formula  space group  method  result
LaCuF<sub>6</sub>  #166  DFT-r2SCAN  energy separation to the next valence band of the same spin 0.00 eV
K3Ac3NpS8  R-3m  r2SCAN+rVV10  energy separation to the next valence band of the same spin 0.05 eV
Na3WH8  I-42m  DFT-r2SCAN  energy separation to the next valence band of the same spin 1.80 eV
BaNpTcO6  P312  DFT-r2SCAN  energy separation to the next valence band of the same spin 0.00 eV
K2Ag2PuSe4  C2/m  r2SCAN+rVV10  energy separation to the next valence band of the same spin 0.01 eV
La<sub>5</sub>Mo<sub>2</sub>O<sub>12</sub>  #1  r2SCAN+U  energy separation to the next valence band of the same spin 0.40 eV
Ba<sub>2</sub>Co<sub>3</sub>N<sub>2</sub>  #64  DFT-r2SCAN  energy separation to the next valence band of the same spin 0.25 eV
FeBrCl2  Imma  r2SCAN+U+rVV10  energy separation to the next valence band of the same spin 0.75 eV
Ce<sub>2</sub>Fe<sub>2</sub>O<sub>5</sub>S<sub>2</sub>  #139  DFT-r2SCAN  energy separation to the next valence band of the same spin 0.00 eV
K<sub>2</sub>NaMoO<sub>4</sub>  #82  r2SCAN+U  energy separation to the next valence band of the same spin 2.80 eV
MnInGaO4  Imma  r2SCAN+U  energy separation to the next valence band of the same spin 0.00 eV
manganese(III) arsenate  #65  r2SCAN+U  energy separation to the next valence band of the same spin 0.18 eV
C<sub>10</sub>H<sub>10</sub>MnN<sub>4</sub>O<sub>10</sub>  #14  r2SCAN+rVV10  energy separation to the next valence band of the same spin 0.00 eV; absolute VBM↑–VBM↓ separation 1.96 eV
V<sub>3</sub>Si<sub>2</sub>O<sub>5</sub>(OH)<sub>4</sub>  #157  r2SCAN+U+rVV10  energy separation to the next valence band of the same spin 0.24 eV
KMnSe2  P-1  r2SCAN+rVV10  energy separation to the next valence band of the same spin 0.10 eV
FeGe<sub>2</sub>F<sub>6</sub>  #15  r2SCAN+U+rVV10  energy separation to the next valence band of the same spin 0.38 eV
NiZrF<sub>6</sub>  #225  r2SCAN+U  energy separation to the next valence band of the same spin 0.00 eV
cubic double perovskite Ba<sub>2</sub>GdRuO<sub>6</sub>  -  DFT-r2SCAN  energy separation to the next valence band of the same spin 0.21 eV
BiGaCr<sub>2</sub>S<sub>6</sub>  #11  DFT-r2SCAN  energy separation to the next valence band of the same spin 0.06 eV
RbHgBeF<sub>6</sub>  #5  DFT-r2SCAN  energy separation to the next valence band of the same spin 0.50 eV
LiTiMoO<sub>4</sub>  #63  r2SCAN+U  energy separation to the next valence band of the same spin 0.00 eV
Tl<sub>2</sub>ZnPdF<sub>6</sub>  #123  DFT-r2SCAN  energy separation to the next valence band of the same spin 0.28 eV
Li8NpTe6  R-3  r2SCAN+rVV10  energy separation to the next valence band of the same spin 0.00 eV
Ca<sub>6</sub>Co(CN<sub>2</sub>)<sub>2</sub>N<sub>3</sub>  #18  DFT-r2SCAN  energy separation to the next valence band of the same spin 0.00 eV